Computed values

pyrochlore yttrium pyrogermanate
functional: r²SCAN
electron effective mass: 0.34 m_0

ordered Ge₀.₅Sn₀.₅SSe, two-dimensional crystal
functional: GGA-PBE
remark: doubtful: the gap is so narrow that the bands may be inverted
electron effective mass: 0.32 m_0

rock-salt sodium fluoride (No. 225)
functional: r²SCAN
electron effective mass: 0.57 m_0

ScPb₂NbO₆ (No. 38), biaxially strained by -1.5% in the (001) plane, cell otherwise fixed
functional: BLYP
electron effective mass: 1.05 m_0

Sc₆InN₇ (No. 166)
functional: GGA-PBEsol
remark: doubtful: the gap is so narrow that the bands may be inverted
electron effective mass: 0.31 m_0

TeMoO6 (P4/mbm)
functional: GGA-PBEsol
remark: doubtful: the gap is so narrow that the bands may be inverted
electron effective mass: 0.18 m_0

GeSSe, two-dimensional crystal, in-plane strain: +3%, biaxial
functional: GGA-PBEsol
remark: doubtful: the gap is so narrow that the bands may be inverted
electron effective mass: 0.27 m_0

TiSiO₄ (titanium orthosilicate) (No. 65)
functional: WC
electron effective mass: 0.82 m_0

24R-silicon carbide, biaxially strained by +3% in the (0001) plane, cell otherwise fixed
functional: mBJ
electron effective mass: 0.46 m_0
experiment: unstrained SiC (α, wurtzite, P63mc): electron mass = 0.6 m_e

CsLaAu₄O₈ (No. 82)
functional: PBE+D3
electron effective mass: 1.53 m_0

Pb₄Zr₂Sb₂O₁₃ (No. 44)
functional: GGA-PBE
electron effective mass: 0.37 m_0

SrZrO3 (Pnma), -2% uniaxial strain along [010]
functional: GGA-PBEsol
electron effective mass: 0.67 m_0